First-principles data

| crystal | symmetry | system | functional | result |
|---|---|---|---|---|
| NaYP₄O₁₂ | Cc | - | r2SCAN+rVV10 | density 3.22 g/cm³; cohesive energy 5.67 eV/atom |
| Mn₅Fe | Cmmm | - | r2SCAN meta-GGA | largest atomic moment 3.53 μB; magnetisation 0.00 T; size of the spin polarisation at Fermi level 0.00 %; lead of parallel spins over the best other order -181 meV per magnetic atom |
| Sc₈O₃N₂ | C2/m | no spin | r2SCAN meta-GGA | density 3.93 g/cm³; cohesive energy 5.91 eV/atom; states at Fermi level 0.628 per eV per atom |
| Na₂Cu₅Ge₄O₁₄ | P1̄ | - | r2SCAN+U | volume 13 Å³/atom |
| Cd₄OSe₃ | P4̄3m | - | Boltzmann equation in the hybrid HSE06 | share of the lattice thermal conductivity that is tunnelling between modes at 300 K by the Boltzmann equation in HSE06 3.19 %; ratio of the best direction's lattice thermal conductivity to the worst's at 300 K by the Boltzmann equation in HSE06 1.00; lattice thermal conductivity in its worst direction at 300 K by the Boltzmann equation in HSE06 3.35 W/(m K); mean width of the phonons, as a share of their frequency, at 300 K by the Boltzmann equation in HSE06 2.51 %; mean lattice thermal conductivity at 300 K by the Boltzmann equation in HSE06 3.35 W/(m K); mean lattice thermal conductivity in HSE06 at 300 K in grains of 20 nm 1.23 W/(m K) |
| Zr₂AlC MAX phase | - | - | r2SCAN meta-GGA | net magnetic moment 0.0 μB/atom |
| CdMn7O12 | Im-3 | - | r2SCAN meta-GGA | volume 10 Å³/atom |
| CuHg₂GaS₄ | I4̄ | - | r2SCAN meta-GGA | lattice thermal conductivity along a at 300 K by the Boltzmann equation in r2SCAN 0.90 W/(m K); lattice thermal conductivity along b at 300 K by the Boltzmann equation in r2SCAN 0.90 W/(m K); lattice thermal conductivity along c at 300 K by the Boltzmann equation in r2SCAN 0.87 W/(m K); free path beyond which half of the heat is carried at 300 K by the Boltzmann equation in r2SCAN 23.4 nm; mean lattice thermal conductivity with one isotope of each element at 300 K by the Boltzmann equation in r2SCAN 0.89 W/(m K); share of the heat-carrying phonons' scattering that is by four-phonon collisions at 300 K by the Boltzmann equation in r2SCAN 36.6 % |
| Ba3Hf2O7 | I4/mmm | temperature: 900, bands: hse06, doping: 19 | r2SCAN's bands fitted to HSE06's (with spin-orbit coupling) | band gap of the bands used, in HSE06 with spin-orbit coupling, negative for an overlap 5.17 eV |
| KVO₂(SO₄) | P2₁/c | - | r2SCAN+U | density 2.52 g/cm³; energy above competing phases 56 meV/atom |
| Ca₂Cu₂Ga | Immm | - | r2SCAN meta-GGA | net magnetic moment 0.0 μB/atom |
| FeIrO₄ | P2/c | - | r2SCAN meta-GGA | largest atomic moment 3.56 μB; magnetisation 0.60 T; size of the spin polarisation at Fermi level 71 %; lead of parallel spins over the best other order 67 meV per magnetic atom |